Simulation summary

cubic Au3Cd in No. 221, under 3 GPa pressure by DFT-PBE → average DOS within approximately ±0.2 eV of the Fermi level 0.313 states/eV per atom
tetragonal AgGaHf2O6 in No. 123 by MS2 → average DOS within approximately ±0.2 eV of the Fermi level 0.412 states/eV per atom
rhombohedral Ni4GeSi3 in No. 146, -0.5% biaxial strain parallel to (0001) by DFT-r2SCAN → average DOS within approximately ±0.2 eV of the Fermi level 0.333 states/eV per atom
rock-salt YSe in No. 225, +2.4% biaxial strain in (001), no Poisson relaxation by DFT (LDA) → average DOS within approximately ±0.2 eV of the Fermi level 0.500 states/eV per atom, ⟨vF⟩ 8.250 10⁵ m/s, strain energy per atom 18.52 meV per atom, ⟨σ∥⟩ (tension positive) 5.270 GPa